We ran HSE06 hybrid DFT on cubic Co₈N(111) surface (space group Fm3̄m, No. 225) (8.2 Å film) (remark: doubtful: the run may have ended in a false, metastable or unconverged electronic or spin state) and found that its electron work function is 4.80 eV.

We ran DFT-LDA on cubic NbRh₃(111) surface (space group Pm3̄m, No. 221) (8.9 Å film) and found that its electron work function is 5.26 eV.

We ran HSE06 hybrid DFT on orthorhombic NiO₂F(110) surface (space group C222₁, No. 20) (7.9 Å film) (remark: doubtful: the run may have ended in a false, metastable or unconverged electronic or spin state) and found that its magnetic moment is 0.46 μB per atom.

When hexagonal Y₃PdAl₃Si₂ (space group P6̄2m, No. 189) is calculated with PET-OMat-S (machine-learned potential) (remark: without LO-TO splitting), the top zone-centre optical mode is 311 cm⁻¹.

We ran BEEF-vdW on a neutral platinum antisite on the rhodium site (4-fold site) in tetragonal Ca₂Rh₃PtSn₄ (space group P4̄m2, No. 115) (30-atom cell, from the pure elements) (remark: doubtful: it includes the strain energy of another functional's geometry) and found that its E_form is 0.01 eV.

When tetragonal Co₈Cu(001) surface (space group I4/mmm, No. 139) (7.0 Å film) is calculated with HSE06 hybrid DFT, the calculated band gap Eg is 0.00 eV.

We ran r2SCAN+rVV10 on orthorhombic Cd₂Zn₃S₄Se(100) surface (space group Imm2, No. 44) (3.9 Å film) and found that its ionization potential (IP) is 6.14 eV.

When Ag2BC11F10 (space group Cm) (middle pair) is calculated with HSE06+D3(BJ) (remark: doubtful: it includes the strain energy of another functional's geometry), the pair interaction energy (negative = attractive) is -2.127 eV.

We ran DFT (PBEsol) on tetragonal BeHgS₂(110) surface (space group I4̄2d, No. 122) (3.8 Å film) and found that its calculated band gap Eg is 2.50 eV.

When a neutral silicon-site vacancy in tetragonal Cu₂MnSiS₄ (space group I4̄2m, No. 121) (32-atom cell) is calculated with r2SCAN meta-GGA, the average outward relaxation of the first-neighbor shell around the defect is 0.095 Å and the largest host-atom relaxation distance is 0.166 Å.

When tetragonal CaPdAgSi₂ (space group I4̄m2, No. 119) is calculated with r2SCAN+D3(BJ), the DOS within ~0.2 eV of EF is 0.411 states/eV per atom.

We ran HSE06 hybrid DFT on Rb2N3I (space group P4/mbm) and found that its calculated lowest direct bandgap is 5.182 eV.

We ran r2SCAN meta-GGA on substitutional arsenic on the germanium site (site 4 of 8) in monoclinic Ge₁₁Si (space group C2, No. 5) (1 in 33) and found that its calculated energy gap between occupied and unoccupied states is 0.000 eV and its calculated largest energy gap near the Fermi level is 0.203 eV.

We ran HSE12s on trigonal HfSnS₂Te₂ (space group P3̄m1, No. 164) (remark: doubtful) and found that its DOS within ~0.4 eV of EF is 0.141 states/eV per atom.

We ran MACE-MPA-0 (machine-learned potential) on tetragonal CaCu₂O₂ (space group I4₁/amd, No. 141) and found that its formation energy per atom is -1.51 eV atom⁻¹.

We ran HSE06 hybrid DFT on triclinic Zn₄NiP₇ (space group P1, No. 1) (close pair) and found that its calculated largest energy gap near the Fermi level is 0.342 eV and its calculated energy gap between occupied and unoccupied states is 0.342 eV.